r2SCAN predicts that NaCd2Zn2P3 (R-3m) has a V_zz at the Zn nucleus of 13.7 ×10²¹ V/m², a zinc electric field gradient (EFG) asymmetry parameter of 0.00, a Zn quadrupolar coupling constant C_Q (absolute value) of 40.3 MHz and a Zn NQR frequency ν_NQR (highest line) of 12.1 MHz.
r2SCAN+U predicts that Nb2FeO6 (P21/c) has a V_zz at the Fe nucleus of 13.8 ×10²¹ V/m² and an iron electric field gradient (EFG) asymmetry parameter of 0.70.
r2SCAN gives Ag7Mg (Fm-3m) a V_zz at the Mg nucleus of 0.00 ×10²¹ V/m².
r2SCAN+rVV10 gives ZrHg3Se2Br6 (P21/c) a V_zz at the Zr nucleus of 1.91 ×10²¹ V/m², a zirconium electric field gradient (EFG) asymmetry parameter of 0.24, a Zr quadrupolar coupling constant C_Q (absolute value) of 8.11 MHz, a Zr NQR frequency ν_NQR (highest line) of 2.41 MHz, a V_zz at the Se nucleus of -15.4 ×10²¹ V/m² and a selenium electric field gradient (EFG) asymmetry parameter of 0.17.
r2SCAN gives InIr2Nb2Sb (I-42d) a V_zz at the Nb nucleus of 2.68 ×10²¹ V/m², a niobium electric field gradient (EFG) asymmetry parameter of 0.93, a Nb quadrupolar coupling constant C_Q (absolute value) of 20.7 MHz, a Nb NQR frequency ν_NQR (highest line) of 3.20 MHz, a V_zz at the In nucleus of -0.67 ×10²¹ V/m² and an indium electric field gradient (EFG) asymmetry parameter of 0.00.
r2SCAN predicts that Np3Sr2BaN8 (R3m) has a V_zz at the Ba nucleus of -4.49 ×10²¹ V/m², a barium electric field gradient (EFG) asymmetry parameter of 0.01, a Ba quadrupolar coupling constant C_Q (absolute value) of 25.6 MHz and a Ba NQR frequency ν_NQR (highest line) of 12.8 MHz.
r2SCAN predicts that PdSbO4 (Pnc2) has a V_zz at the Sb nucleus of -2.57 ×10²¹ V/m², an antimony electric field gradient (EFG) asymmetry parameter of 0.42, a Sb quadrupolar coupling constant C_Q (absolute value) of 33.7 MHz and a Sb NQR frequency ν_NQR (highest line) of 9.79 MHz.
r2SCAN+rVV10 predicts that Pa2CsCl8 (P-1) has a V_zz at the Cs nucleus of 5.17 ×10²¹ V/m², a cesium electric field gradient (EFG) asymmetry parameter of 0.54, a Cs quadrupolar coupling constant C_Q (absolute value) of 0.429 MHz and a Cs NQR frequency ν_NQR (highest line) of 0.089 MHz.
r2SCAN predicts that Au7Pd4Y (P-1) has a V_zz at the Y nucleus of 1.94 ×10²¹ V/m² and an yttrium electric field gradient (EFG) asymmetry parameter of 0.83.
r2SCAN predicts that Pd3MnSr2As4 (P-4m2) has a V_zz at the Sr nucleus of 0.92 ×10²¹ V/m², a strontium electric field gradient (EFG) asymmetry parameter of 0.67, a Sr quadrupolar coupling constant C_Q (absolute value) of 6.77 MHz, a Sr NQR frequency ν_NQR (highest line) of 1.09 MHz, a V_zz at the Mn nucleus of 1.37 ×10²¹ V/m² and a manganese electric field gradient (EFG) asymmetry parameter of 0.00.
r2SCAN predicts that MoAlLaO6 (P312) has a V_zz at the La nucleus of -6.52 ×10²¹ V/m², a lanthanum electric field gradient (EFG) asymmetry parameter of 0.00, a La quadrupolar coupling constant C_Q (absolute value) of 32.5 MHz, a La NQR frequency ν_NQR (highest line) of 6.96 MHz, a V_zz at the Al nucleus of -0.34 ×10²¹ V/m² and an aluminum electric field gradient (EFG) asymmetry parameter of 0.00.
r2SCAN+rVV10 predicts that AsP3 (Cm) has a V_zz at the As nucleus of -14.1 ×10²¹ V/m², an arsenic electric field gradient (EFG) asymmetry parameter of 0.21, an As quadrupolar coupling constant C_Q (absolute value) of 106 MHz and an As NQR frequency ν_NQR (highest line) of 53.5 MHz.
r2SCAN gives UMnTlS3 (Cmcm) a V_zz at the Tl nucleus of 4.52 ×10²¹ V/m², a thallium electric field gradient (EFG) asymmetry parameter of 0.58, a V_zz at the Mn nucleus of -4.69 ×10²¹ V/m², a manganese electric field gradient (EFG) asymmetry parameter of 0.41, a Mn quadrupolar coupling constant C_Q (absolute value) of 37.4 MHz and a Mn NQR frequency ν_NQR (highest line) of 10.9 MHz.
r2SCAN predicts that GaPd3Y2Si4 (P-4m2) has a V_zz at the Y nucleus of 5.18 ×10²¹ V/m², an yttrium electric field gradient (EFG) asymmetry parameter of 0.17, a V_zz at the Ga nucleus of -4.11 ×10²¹ V/m², a gallium electric field gradient (EFG) asymmetry parameter of 0.00, a Ga quadrupolar coupling constant C_Q (absolute value) of 17.0 MHz and a Ga NQR frequency ν_NQR (highest line) of 8.49 MHz.
r2SCAN gives ZnAu6Sr2Si (R-3m) a V_zz at the Sr nucleus of -0.80 ×10²¹ V/m², a strontium electric field gradient (EFG) asymmetry parameter of 0.17, a Sr quadrupolar coupling constant C_Q (absolute value) of 5.86 MHz, a Sr NQR frequency ν_NQR (highest line) of 0.975 MHz, a V_zz at the Zn nucleus of -5.89 ×10²¹ V/m² and a zinc electric field gradient (EFG) asymmetry parameter of 0.01.
r2SCAN predicts that BaBOF3 (P21/c) has a V_zz at the Ba nucleus of 7.18 ×10²¹ V/m², a barium electric field gradient (EFG) asymmetry parameter of 0.29, a Ba quadrupolar coupling constant C_Q (absolute value) of 41.0 MHz, a Ba NQR frequency ν_NQR (highest line) of 20.8 MHz, a V_zz at the B nucleus of -1.12 ×10²¹ V/m² and a boron electric field gradient (EFG) asymmetry parameter of 0.72.
r2SCAN gives InRhHf (Cmcm) a V_zz at the Hf nucleus of -5.52 ×10²¹ V/m², a hafnium electric field gradient (EFG) asymmetry parameter of 0.42, a Hf quadrupolar coupling constant C_Q (absolute value) of 450 MHz, a Hf NQR frequency ν_NQR (highest line) of 94.6 MHz, a V_zz at the Rh nucleus of -3.18 ×10²¹ V/m² and a rhodium electric field gradient (EFG) asymmetry parameter of 0.38.
r2SCAN predicts that Ni4LuP2 (P42/mnm) has a V_zz at the Lu nucleus of -7.77 ×10²¹ V/m², a lutetium electric field gradient (EFG) asymmetry parameter of 0.52, a Lu quadrupolar coupling constant C_Q (absolute value) of 656 MHz, a Lu NQR frequency ν_NQR (highest line) of 137 MHz, a V_zz at the Ni nucleus of -1.55 ×10²¹ V/m² and a nickel electric field gradient (EFG) asymmetry parameter of 0.22.
r2SCAN predicts that TiMgAc2S6 (C2/m) has a V_zz at the Mg nucleus of 0.191 ×10²¹ V/m², a magnesium electric field gradient (EFG) asymmetry parameter of 0.62, a Mg quadrupolar coupling constant C_Q (absolute value) of 0.917 MHz, a Mg NQR frequency ν_NQR (highest line) of 0.258 MHz, a V_zz at the Ac nucleus of -17.1 ×10²¹ V/m² and an actinium electric field gradient (EFG) asymmetry parameter of 0.92.
r2SCAN gives Sc4GeAs3 (Pm-3m) a V_zz at the Ge nucleus of 0.00 ×10²¹ V/m², a V_zz at the As nucleus of -1.24 ×10²¹ V/m², an arsenic electric field gradient (EFG) asymmetry parameter of 0.00, an As quadrupolar coupling constant C_Q (absolute value) of 9.36 MHz and an As NQR frequency ν_NQR (highest line) of 4.68 MHz.
r2SCAN gives AgPd5Mg2 (I4/mmm) a V_zz at the Mg nucleus of 0.46 ×10²¹ V/m², a magnesium electric field gradient (EFG) asymmetry parameter of 0.36, a Mg quadrupolar coupling constant C_Q (absolute value) of 2.19 MHz, a Mg NQR frequency ν_NQR (highest line) of 0.641 MHz, a V_zz at the Ag nucleus of -6.04 ×10²¹ V/m² and a silver electric field gradient (EFG) asymmetry parameter of 0.00.
r2SCAN+rVV10 predicts that FeLa6Cl11 (C2/m) has a V_zz at the Fe nucleus of 12.9 ×10²¹ V/m² and an iron electric field gradient (EFG) asymmetry parameter of 0.88.
r2SCAN predicts that PbH2F4 (Fddd) has a V_zz at the F nucleus of 10.5 ×10²¹ V/m² and a fluorine electric field gradient (EFG) asymmetry parameter of 0.50.
r2SCAN predicts that In4MnAgS8 (R3m) has a V_zz at the Ag nucleus of 1.02 ×10²¹ V/m², a silver electric field gradient (EFG) asymmetry parameter of 0.00, a V_zz at the Mn nucleus of 0.32 ×10²¹ V/m², a manganese electric field gradient (EFG) asymmetry parameter of 0.00, a Mn quadrupolar coupling constant C_Q (absolute value) of 2.59 MHz and a Mn NQR frequency ν_NQR (highest line) of 0.776 MHz.
r2SCAN gives alpha-VAgO3 (C2/c) a V_zz at the V nucleus of -3.24 ×10²¹ V/m², a vanadium electric field gradient (EFG) asymmetry parameter of 0.25, a V quadrupolar coupling constant C_Q (absolute value) of 4.08 MHz and a V NQR frequency ν_NQR (highest line) of 0.868 MHz.
r2SCAN+U gives MoIn3O7 (P21) a V_zz at the Mo nucleus of 8.27 ×10²¹ V/m², a molybdenum electric field gradient (EFG) asymmetry parameter of 0.73, a Mo quadrupolar coupling constant C_Q (absolute value) of 4.40 MHz and a Mo NQR frequency ν_NQR (highest line) of 1.22 MHz.
r2SCAN+rVV10 predicts that C16H18Br2Sn (P21) has a V_zz at the Sn nucleus of -37.3 ×10²¹ V/m² and a tin electric field gradient (EFG) asymmetry parameter of 0.42.
r2SCAN predicts that InAu4Ag2 (I4/mmm) has a V_zz at the Ag nucleus of -1.04 ×10²¹ V/m², a silver electric field gradient (EFG) asymmetry parameter of 0.00, a V_zz at the In nucleus of 13.8 ×10²¹ V/m², an indium electric field gradient (EFG) asymmetry parameter of 0.00, an In quadrupolar coupling constant C_Q (absolute value) of 258 MHz and an In NQR frequency ν_NQR (highest line) of 43.0 MHz.
r2SCAN predicts that Al2Zn15La2 (R-3m) has a V_zz at the Al nucleus of -1.93 ×10²¹ V/m², an aluminum electric field gradient (EFG) asymmetry parameter of 0.00, an Al quadrupolar coupling constant C_Q (absolute value) of 6.84 MHz and an Al NQR frequency ν_NQR (highest line) of 2.05 MHz.
r2SCAN gives BaCoNiGe2 (I-4m2) a V_zz at the Ba nucleus of -9.26 ×10²¹ V/m², a barium electric field gradient (EFG) asymmetry parameter of 0.01, a Ba quadrupolar coupling constant C_Q (absolute value) of 52.8 MHz, a Ba NQR frequency ν_NQR (highest line) of 26.4 MHz, a V_zz at the Co nucleus of -1.25 ×10²¹ V/m² and a cobalt electric field gradient (EFG) asymmetry parameter of 0.08.
r2SCAN+rVV10 predicts that C18H11ClN2S (P-1) has a V_zz at the S nucleus of -22.3 ×10²¹ V/m², a sulfur electric field gradient (EFG) asymmetry parameter of 0.85, a S quadrupolar coupling constant C_Q (absolute value) of 37.4 MHz, a S NQR frequency ν_NQR (highest line) of 20.8 MHz, a V_zz at the Cl nucleus of 34.1 ×10²¹ V/m² and a chlorine electric field gradient (EFG) asymmetry parameter of 0.14.
r2SCAN+rVV10 predicts that Cu2TlRbBr4 (I222) has a V_zz at the Rb nucleus of 2.35 ×10²¹ V/m², a rubidium electric field gradient (EFG) asymmetry parameter of 0.67, a Rb quadrupolar coupling constant C_Q (absolute value) of 7.60 MHz, a Rb NQR frequency ν_NQR (highest line) of 4.07 MHz, a V_zz at the Tl nucleus of -4.66 ×10²¹ V/m² and a thallium electric field gradient (EFG) asymmetry parameter of 0.16.